ωB97M-V//r²SCAN+rVV10 run on amorphous SiO₂ with 4.1 OH/nm², reaction O-[C5H13O2Si]* + Hf(OtBu)4 → O-Hf(OtBu)3* + [C5H13O2Si]OtBu (Hf(OtBu)4 = tetrakis(tert-butoxo)hafnium) at a full inhibitor layer of trimethoxy(propyl)silane (bound by Si(nPr)(OMe)3 + H* → SiC5H13O2* + CH4O; 2.8 per nm²), supercell area of 1.45 nm² (remark: not checked against measurements; from a constrained structure, not a true saddle; one patch of a glass that a learned potential made; the slab has a lower form) finished: apparent barrier (transition state vs. separated reactants) = 3.73 eV, reaction barrier from the adsorbed state = 4.75 eV
optB88-vdW//r²SCAN+rVV10 run on non-crystalline Si₃N₄ with 4.3 surface NH₂ and 4.3 surface NH per square nanometer, reaction Ru(dmbd)(CO)3 → Ru(dmbd)(CO)2* + CO (Ru(dmbd)(CO)3 = tricarbonyl(2,3-dimethylbutadiene)ruthenium) at a full inhibitor layer of acetic acid (bound by AcOH + NH2* → C2H3O2* + NH3; 4.3 per nm²), supercell area of 1.16 nm² (remark: not checked against measurements; a spectator ligand has slipped on or left its metal; its edge-sharing tetrahedra may be unusually reactive; one patch of a glass that a learned potential made; the slab has a lower form) finished: apparent barrier (transition state vs. separated reactants) = 1.71 eV, reaction barrier from the adsorbed state = 2.63 eV, transition-state energy difference between the inhibited and uninhibited surfaces (inhibited − uninhibited, each at its best site) = 0.95 eV, energy change of reaction from isolated reactants to adsorbed products = 1.61 eV
r²SCAN+rVV10 run on W (110), bare, reaction [C5H4N]* + Hf(OtBu)4 → OtBu* + [C5H4N]Hf(OtBu)3* (Hf(OtBu)4 = tetrakis(tert-butoxo)hafnium) at a full inhibitor layer of pyridine (bound by pyridine → C5H4N* + ½ H2; 4.7 per nm²), supercell area of 1.48 nm² (remark: not checked against measurements; from a constrained structure, not a true saddle) finished: apparent barrier (transition state vs. separated reactants) = 7.33 eV, reaction barrier from the adsorbed state = 8.27 eV
optB88-vdW//r²SCAN+rVV10 run on Ru (0001), bare, reaction Hf(NMe2)4 → Hf(NMe2)3* + NMe2* (Hf(NMe2)4 = tetrakis(dimethylamido)hafnium) at a full inhibitor layer of hexanethiol (bound by HexSH → C6H13S* + ½ H2; 5.7 per nm²), supercell area of 1.57 nm² (remark: not checked against measurements; from a constrained structure, not a true saddle; the inhibitors move aside, over an unknown barrier) finished: apparent barrier (transition state vs. separated reactants) = 8.33 eV, reaction barrier from the adsorbed state = 9.00 eV, transition-state energy difference between the inhibited and uninhibited surfaces (inhibited − uninhibited, each at its best site) = 10.89 eV